Within optB88-vdW//r2SCAN+rVV10, the reaction O-H* + CCTBA → O-Co2(CO)6(C6H10·H)* (CCTBA = dicobalt hexacarbonyl tert-butylacetylene) at a full inhibitor layer of (dimethylamino)trimethylsilane (bound by SiMe3(NMe2) + H* → SiC3H9* + C2H7N; 2.8 per nm²), less one molecule per cell, on a-SiO2 (4.1 OH/nm²) (1.45 nm² supercell) (remark: not checked against measurements; one patch of a glass that a learned potential made; the slab has a lower form) is found to have a ΔE_r for forming the adsorbed products from the non-interacting reactants of 0.74 eV.